Computed values

We ran HSE06 on Ga₂Al₃BN₂As₄ [Cm] (remark: doubtful: the cell and its end members may not have kept one structure) and found that its enthalpy of mixing ΔH_mix from the P3m1 end members GaB₂NAs₂ and GaAl₂NAs₂ is 71.06 meV atom⁻¹.